DFT (LDA) gives ScInW2O8 [P-3m1] a C13 of 27.04 GPa, a C33 of 51.50 GPa, a C44 of 11.24 GPa and a ν (Hill average) of 0.338.
DFT (PBEsol) predicts that a Fe-for-Ni substitution (Fe_Ni) in wolframite-type nickel molybdate (1 out of 4) (remark: not the ground state) has a net magnetic moment of the simulation cell (spin only) of 10 Bohr magnetons and a largest local spin magnetic moment μ_spin of 3.580 Bohr magnetons.
DFT (r2SCAN) predicts that a (001) film of Ni3GeSi2 (about 8 Å thick ({101} on the underlying tetragonal axes), with Co for the outermost Ni) has a magnetization M of 0.18 μ_B/atom.
DFT (r2SCAN) gives a Cu-for-Fe substitution (Cu_Fe) in FeNa₂Se₂ [Ibam, #72] (1 out of 6) (remark: not the ground state) a net magnetic moment of the simulation cell (spin only) of 21 Bohr magnetons and a largest local spin magnetic moment μ_spin of 3.498 Bohr magnetons.
optPBE-vdW gives Pb₆STe₅ [P3̄m1, #164] (remark: doubtful: it includes the strain energy of another functional's geometry) a heat of formation of -0.46 eV atom⁻¹.
optB88-vdW predicts that the (101̄0) face of Ga₃RhSc₂ [P6₃/mmc, #194] (slab thickness = 9.1 Å) (remark: doubtful: it includes the strain energy of another functional's geometry) has an E_surf of 1.28 J m-2.
DFT (PBEsol) gives Zn substituting for Cu in Cu3SbS4 [P-43m] (1 in 12) an average DOS within approximately ±0.4 eV of the Fermi level of 0.331 states/eV per atom.
PET-OMAD-S (machine-learned potential) gives Hg substituting for Au in Pd3Au2In3 [P63/mcm] (1 in 8) an energy of substitution of 0.13 eV.